DFT results

Kr (#225), pressure: 8 GPa by rSCAN => conduction-band effective mass 0.35 m0 [expt.: Kr (solid, Fm-3m) at ambient pressure: electron mass 0.5 m_e (from Wannier series of methyl iodide impurity, impurity absorption spectra)]
Mg5CdS2Se4 (#1) by LDA => conduction-band effective mass 0.19 m0
CClN (#107), pressure: 1.5 GPa by vdW-DF3-opt1 => conduction-band effective mass 1.12 m0
YGaBr6 (#225) by mTASK => conduction-band effective mass 0.42 m0
Cu2CdGeS3Se (#8) by SCAN+rVV10 => conduction-band effective mass 0.10 m0
ZrPtS3Se (#6) by LDA => conduction-band effective mass 0.44 m0
HgF2 (#62) by GGA-PBEsol => conduction-band effective mass 0.21 m0
AgGaS2 (R-3m) by r²SCAN => conduction-band effective mass 0.33 m0
Ba8Sn3GeP8 (#1), under biaxial strain of -1.6% in the (001) plane by r²SCAN => conduction-band effective mass 0.55 m0
Ca3TeO6 (#148) by HSE12s => conduction-band effective mass 0.46 m0
SeS (#1) by rMGGAC => conduction-band effective mass 0.93 m0
GeCl3F3Si (#12) by HSE06+D3 => conduction-band effective mass 0.86 m0
ScBr3 (#176) by r²SCAN (remark: doubtful) => conduction-band effective mass 1.55 m0
Ba2SiS4 (#40) by TM => conduction-band effective mass 0.93 m0
Zr2GeSiO8 (#82) by MS2 (remark: doubtful) => conduction-band effective mass 1.93 m0
C18H14O2Se2 (#2), under biaxial strain of +1.5% in the (010) plane, other dimensions fixed by r2SCAN+D3(BJ) (remark: doubtful) => conduction-band effective mass 1.25 m0